First-principles data

reaction Al(N(CH3)2)2(EtCp)* → Al(N(CH3)2)(EtCp)* + N(CH3)2* on Al/Co-terminated CoAl(110) by harmonic transition-state theory on rev-vdW-DF2 (remark: this method missed its lab check on barriers) -> log10 of the rate constant of the forward reaction in s⁻¹ at 200 °C 2.5, log10 of the rate constant of the forward reaction in s⁻¹ at 300 °C 4.2, log10 of the rate constant of the forward reaction in s⁻¹ at 400 °C 5.4, log10 of the backward rate constant in site⁻¹ s⁻¹ at 300 °C and unit coverages 3.0, log₁₀ of the surface reaction probability per collision from the gas phase at 300 °C 0.0
In-Ga-Zn oxide (amorphous, 1:1:2 metal atomic ratio), Zn atom (neighbours O at 2.00, 2.06, 2.06, 2.12, 2.17 and 2.32 Å; nearest metal Zn at 2.95 Å; 3.95 Å from the defect) at interstitial H (charge 0; as H on metal; nearest metals Zn at 1.7 Å, In at 2.2 Å, Zn at 2.4 Å, Zn at 2.6 Å and Zn at 3.2 Å) by DFT-r2SCAN (remark: a learned potential made the glass; the structure isn't a minimum in HSE06; this form is never the stable one in HSE06) -> s-orbital spin population in the atom's PAW sphere 0.000 electrons, atomic p spin population (PAW sphere) 0.000 electrons, on-site d spin population (PAW sphere) 0.010 electrons
BF2 on the (111) surface of iridium by rev-vdW-DF2 -> net Bader charge of the adsorbate 0.08 e, work function change upon adsorption at one adsorbate per 1.03 nm² 0.31 eV, highest adsorbate normal-mode frequency (harmonic approximation) 1248 1/cm
clean molybdenum (110) surface, MoO2Cl2 adsorbed on a full inhibitor layer of butyl(dimethylamino)dimethylsilane (bound by SiMe2(nBu)(NMe2) → SiC8H20N* + ½ H2; 2.0 per nm²), less one molecule per cell,, 1.54 nm² supercell by r2SCAN+rVV10 -> minimum O(molecule)–Mo(surface) distance 2.05 Å, shortest Mo(molecule)–Mo(surface) distance 2.55 Å, Δz of the precursor's Mo from the undisturbed layer's top heavy atom, positive above it -2.6 Å, Bader charge of the adsorbate -2.00 e
wurtzite ZnO (P63mc), As on O's site, neutral, 1 unpaired electron by DFT-PBEsol (remark: sensitive to a small gap between the defect's levels) -> smallest eigenvalue of the on-site force-constant matrix of As 9.9 eV/Å², intermediate principal on-site spring constant k_mid of arsenic 11.9 eV/Å², largest eigenvalue of the on-site force-constant matrix of As 12.8 eV/Å²
W in place of one Sc atom in the top plane of the Sc-terminated ScSi(010) surface, axes c < a < b by r2SCAN+rVV10 on rescaled rev-vdW-DF2 geometries (remark: the same calculation in rev-vdW-DF2 missed its lab check on pure metals) -> substitution energy E_sub (W on the Sc site, elemental solid reference states) 2.73 eV
amorphous HfO2 with 6.7 × 10¹⁴ F atoms/cm², reaction F* + BuSH → SBu* + HF (BuSH = butanethiol), 1.19 nm² supercell by HSE06-D3(BJ)//r2SCAN+rVV10 (remark: not checked against measurements; one patch of a glass that a learned potential made; other bonds change too; the slab has a lower form) -> reaction energy from the separated reactants to the adsorbed products -0.76 eV, energy of the separated products relative to the separated reactants 0.27 eV, desorption energy of the gaseous by-product 1.03 eV
bare W(110), reaction HfCp(NMe2)3 → C11H22HfN3* + H* (by C-H scission; HfCp(NMe2)3 = (cyclopentadienyl)tris(dimethylamido)hafnium) at a full inhibitor layer of trimethoxy(propyl)silane (bound by Si(nPr)(OMe)3 → SiC5H13O2* + CH2O* + ½ H2; 2.0 per nm²), less one molecule per cell,, 1.48 nm² cell, gas at 10 Pa by transition-state theory on rev-vdW-DF2//r2SCAN+rVV10 (remark: not checked against measurements; the reference layer relaxed to a lower form; with estimated vibrations) -> k_B T² d ln k/dT for the reaction from the adsorbed state at 250 °C 0.56 eV, log k (base 10, k in s⁻¹) for the surface reaction from the adsorbed state at 250 °C 7.7, log10 of the rate constant of the reverse reaction in s⁻¹ at 250 °C 2.7, log10 of the reactive sticking coefficient at 250 °C -0.7
P-doped amorphous SiO2 (PSG) with eight Si atoms for every P atom (simulation cell Si32P4O74), reaction P=O + HF → P(F)-OH of one molecule with one P=O bond, at one 1.45 Å bond picked for a low transition state, with the attacked P bonded to 4 O, and the double bond's O to 1 P, at the transition state by r2SCAN+rVV10 (remark: the glass is a bond-switching model; other bonds change too; the highest of 2 saddles) -> Bader charge on P at the site of attack 3.78 e, QTAIM charge of the double-bond oxygen atom -1.40 e, atoms-in-molecules (AIM) net charge of the molecule's fluorine -0.82 e, net atomic charge of the transferred H from Bader analysis 0.68 e
hexagonal La2O3(0001) hydroxylated to 10.0 OH/nm², reaction O-H* + ZrCp(NMe2)3 → O-Zr(C5H5)(NMe2)2* + HNMe2 (first ligand exchange), 1.20 nm² surface cell by transition-state theory on ωB97M-V//r2SCAN+rVV10 (remark: r2SCAN+rVV10 missed its lab check on barriers) -> log₁₀ of the first-order rate constant for reaction from the adsorbed state, in s⁻¹, at 100 °C 9.4, log₁₀ of the first-order rate constant for reaction from the adsorbed state, in s⁻¹, at 200 °C 10.0, log₁₀ of the first-order rate constant for reaction from the adsorbed state, in s⁻¹, at 300 °C 10.4, log₁₀ of the first-order rate constant for reaction from the adsorbed state, in s⁻¹, at 400 °C 10.7
interstitial O in amorphous In-Ga-Zn-O with an In:Ga:Zn atomic ratio of 2:1:3, at a site where it rests at charge 0 as a peroxide ion, with O bonded to Zn at 2.01 Å, Zn at 2.01 Å, Zn at 2.05 Å, and O bonded to Zn at 1.92 Å, In at 2.20 Å by DFT-r2SCAN (remark: a learned potential made the glass; not checked against measurements, and a related check on crystals missed; one site in one model) -> trap level E_t − E_v (0/2−) 0.41 eV
reaction 2 Rh(acac)3(g) + 15/2 Al(CH3)2Cl(g) → Rh2Al5(s) + 5/2 AlCl3(g) + 6 CH3CHCH2(g) + 6 C2H4(g) + 3/2 C2H2(g) + 12 CO(g) + 12 H2(g), acac: acetylacetonate by r2SCAN+rVV10//rev-vdW-DF2 (remark: this method missed its lab check, putting depositions too far uphill) -> ΔE_rxn (electronic) 26.66 eV, Gibbs free energy change at 200 °C for gaseous reactants and products each at 1 bar 3.37 eV, Gibbs free energy change at 300 °C for gaseous reactants and products each at 1 bar -0.75 eV, Gibbs free energy change at 400 °C for gaseous reactants and products each at 1 bar -4.85 eV
activated complex in the gas-phase addition reaction between MoO2Br2 and NH3 that gives Mo(NH2O)(OH)Br2, step 2 of the 2-step triplet mechanism by ωB97X-D3(BJ) -> magnitude of ν_imag 270 1/cm, total Hirshfeld charge of the reactant 1 fragment -0.49 e, summed atomic spin populations Σρ_spin of the reactant 1 fragment 1.94
an O vacancy in amorphous In-Ga oxide (In:Ga = 1:2), 180-atom sample no. 4, Fermi level at the conduction band minimum, against ½O2 by DD-PBE0 (remark: a learned potential made the glass; not checked against measurements; corrected for the glass's own relaxation) -> formation energy at the most stable site in charge state +2 3.37 eV
first transition state in the aqueous cleavage of the Si-O bond of Si(NHSiH3)(OSiH3)(OH)-OSiH3 (a cluster model of silicon oxynitride) by HF with H3O⁺, 3 further explicit waters, etchant at 1 mol/L, its parts already together, associative path; at this point: Si-F forms and H transfer by ωB97M-V/SMD//B3LYP-D4 -> Wiberg bond index (WBI) for the Si-O bond to the departing group 0.76, IAO net charge q(Si) of the central atom 1.91 e, IAO atomic charge on the departing O atom -1.00 e, WBI of the forming Si–F bond 0.12
α-quartz SiO2 (P3221), interstitial H next to interstitial O, net spin 1 μB at charge 0 and 0 μB at charge -1, in a metastable form at charge 0 by DFT-r2SCAN (remark: this method missed its lab check) -> acceptor ionization energy (0/−) 1.81 eV, trap depth E_c − E_t (0/−) 4.80 eV
transition state in the aqueous cleavage of the Si-Si bond of SiH3-SiH3 (a cluster model of silicon) by HF with H3O⁺, 3 further explicit waters, etchant at 1 mol/L, its parts already together, direct path with no adduct; at this point: Si-F forms, Si-Si breaks and 3 H transfers by ωB97M-V/SMD//B3LYP-D4 -> Si-Si Wiberg bond order (bond to the leaving group) 0.50, IAO net charge q(Si) of the central atom 0.85 e, IAO atomic charge on the departing Si atom -0.03 e, WBI of the forming Si–F bond 0.43
Rh/TaC(100) (single adatom, bare surface) by transition-state theory on rev-vdW-DF2 with r2SCAN+rVV10's prefactor (remark: the same calculation in r2SCAN+rVV10 missed its lab check on barriers) -> jump rate per path along the easiest diffusion direction at 25 °C 300000 s⁻¹, jump rate per path along the easiest diffusion direction at 100 °C 5.1e+06 s⁻¹, jump rate per path along the easiest diffusion direction at 250 °C 1.3e+08 s⁻¹, jump rate per path along the easiest diffusion direction at 400 °C 7.9e+08 s⁻¹
gaseous TaCl, name: tantalum monochloride by ωB97M-V//ωB97X-D3(BJ) (remark: not checked against measurements; not a one-electron transition, so may not be a spectrum's first strong band) -> anion vertical electron detachment energy (VEDE) 1.33 eV
dissociative electron attachment to gas-phase SiF producing Si⁻ and F by B2GP-PLYP-D3(BJ)//ωB97X-D3(BJ) (remark: not checked against measurements) -> thermochemical threshold at 0 K 4.78 eV
gas-phase silylation reaction NbCl5 + SiH2Cl2 → Nb(SiHCl2)Cl4 + HCl by PW6B95-D3(BJ)//ωB97X-D3(BJ) (remark: not checked against measurements) -> ΔH of reaction at 298 K 82.4 kJ mol⁻¹
4H-SiC (P63mc, No. 186), iridium atom occupying a silicon lattice site (IrSi), lattice site of multiplicity 2 and Wyckoff letter b, bonded to 4 C, bond lengths averaging 1.89 Å by DFT-HSE06 -> ZPL (h⁺ capture at q = 0) 1.76 eV, reorganisation energy λ for hole capture by a centre of charge 0 0.30 eV, average phonon energy ⟨ħω⟩ for hole trapping at a defect of charge 0 86 meV, Huang–Rhys factor (lower bound) for hole capture in the 0 charge state 3.5, classical nonradiative hole-trapping barrier (defect charge 0 before capture) 1.79 eV, PL peak position for radiative hole capture by the 0 charge state 1.46 eV
CO on GaN(0001), top Ga atoms three-quarters OH-terminated and one-quarter H2O-terminated, coverage 0.95 per nm², reacted: CHO2 (with OH from the surface, on Ga) by RPBE-D3//r2SCAN+rVV10 (remark: not checked against measurements; the slab has an unscreened polarization field; the surface is metastable, as it has a lower form; other products may be lower) -> reactive adsorption energy relative to the gas-phase molecule (negative = exothermic) -0.76 eV
orthorhombic (oIII, Pca2_1) HfO2 with 1.56% of its oxygen sites left vacant without charge compensation, (001) film at +2% biaxial strain, Hf32O63 cell, lowest unconstrained path found for polarization reversal in 32 formula units by r2SCAN+rVV10 (remark: not checked against measurements; the path passes a structure below both polar states; the saddle is unconfirmed; its saddle is one of uniform reversal; a path that begins at a vacancy wasn't tried) -> polarization reversal barrier 30.0 meV per formula unit